* α-GaPO4 (P3121), at 300 K: r²SCAN four phonon percent of heat carrying phonons scattering 5, tunnelling percent of conductivity 6
* Cmcm ScGe2(010) on I41md NbP(001): r²SCAN+rVV10 (remark: the work of separation and contact potential missed their lab checks) work of separation 2.65 J/m², contact potential 0.54 eV
* θ-Al2O3, pair made of an oxygen vacancy and an oxygen vacancy: r²SCAN (remark: v_O–v_O(+4) is lower with its parts further apart; v_O–v_O(+4) may not be converged) binding energy (positive if they attract) (v_O(+2) + v_O(+2) → v_O–v_O(+4)) -1.35 eV
* hexagonal La2O3 (#164), calcium at the lanthanum position, in the growth environment that most promotes this defect: r²SCAN with HSE06 band edges (remark: further charges may be stable) formation energy with Fermi level at valence band top (charge +1) 0.36 eV
* CoGaNbRu (#216): r²SCAN + SOC orbital moments (spins along c, Ru) 0.007 μB, orbital moments (spins along a, Ru) 0.006 μB
* cubic ScPd3 (110)/cubic MgAl2O4 (110): r²SCAN+rVV10 (remark: this method failed a lab check: work of separation) work of separation 1.86 J/m²
* rhombohedral Bi2Te3 (0001)/cubic LaAlO3 (110) stack: r²SCAN+rVV10 with HSE06 band edges valence offset (film less substrate) 2.16 eV, conduction offset (film less substrate) -2.62 eV
* Ge4SeTe3 (#160), tellurium vacancy: HSE (remark: further charges may be stable) transition level above valence band (0/-2) 0.07 eV, transition level below conduction band (0/-2) 0.41 eV
* Ca2Ga3Ir4Ta (#115): r²SCAN field gradient Vzz (Ta) 2.33 ×10²¹ V/m²
* KCoOsP2 (I-4m2): r²SCAN quadrupole coupling size (Co) 4.67 MHz, highest NQR line (Co) 1.00 MHz, field gradient Vzz (Os) 18.8 ×10²¹ V/m², field gradient's asymmetry (Os) 0.00, quadrupole coupling size (Os) 390 MHz, highest NQR line (Os) 195 MHz
* Co2FeGa2Ir2Ti (#115): r²SCAN + SOC orbital moments (spins along a, Co) 0.021 μB
* Fe3MnP2 (#26): r²SCAN + SOC orbital moments (spins along a, Mn) 0.021 μB, orbital moments (spins along c, Mn) 0.019 μB